Calculated properties

1. initially bare wurtzite ZnO(10-10), then modified (O replaced by 2 F: 4.5 per nm²), recoil ejection of ZnF from the surface, kick along the outward normal to the group ZnF as a whole with ligands that it shared with its neighbours, which has 1 Zn-O, 4 Zn-F and 1 F-Zn bonds to the surface and whose Zn lies 0.88 Å below the highest atom, 1.34 nm² cell at 0 K: r²SCAN d(Zn–O) for the bond to the surface before the kick 2.27 Å, mean d_Zn-F to the surface prior to the kick 2.07 Å, d(F–Zn) for the bond to the surface before the kick 1.94 Å, r(Zn–F) within the group, before the kick 1.97 Å, total QTAIM charge of the group prior to recoil 0.74 e, pre-recoil Bader charge Q<sub>B</sub> of the Zn that receives the kick 1.49 e